Computed values

| Compound | System | Theory | Remark | Quadrupole coupling C_Q of ¹¹⁵In [MHz] | Field-gradient asymmetry η |
|---|---|---|---|---|---|
| amorphous 3:1:2 indium-gallium-zinc oxide | In atom (bonded to 6 O at 2.11 to 2.33 Å), melt-quench model no. 7, without defects | r2SCAN | such values missed their lab check, which had only other elements; a learned potential made the glass | -66 | 0.67 |
| amorphous 10:1:1 indium-gallium-zinc oxide | In atom (neighbours O at 2.06, 2.12, 2.21, 2.24, 2.24 and 2.63 Å; nearest metal In at 3.23 Å; 2.68 Å from the defect) at interstitial H (charge +1; as a hydroxyl; nearest metals In at 2.7 Å, In at 2.7 Å, In at 2.8 Å, In at 2.8 Å and In at 2.9 Å) | HSE06 on r2SCAN geometries | such values missed their lab check, which had only other elements; a learned potential made the glass | -230 | 0.70 |